DFT results

Compound	System	Method	Remark	Result
an O vacancy with 2 La in place of 2 Hf beside it near the interface of amorphous HfO2 on amorphous In3GaZn2O8	0.1 Å into the amorphous HfO2 from interface 1	TASK	one site in one model; a metastable level in HSE06; the same calculation in HSE06 missed its lab check	E(+2/+1) − EV, with EV of amorphous In3GaZn2O8 0.22 eV
V_O near the a-Al2O3/a-In3GaZn2O8 interface	at a depth of 3.2 Å in amorphous Al2O3 from interface 1, 3-fold coordinated by Al	hybrid DFT (HSE06)	one site in one model; one charge is only metastable; this method missed its lab check	E(+1/0) − EV, with EV of amorphous In3GaZn2O8 2.69 eV; trap level (+1/0) below EC of a-In3GaZn2O8 -0.42 eV; E(+1/0) − EV, with EV of amorphous Al2O3 2.67 eV; trap level (+1/0) below EC of a-Al2O3 2.77 eV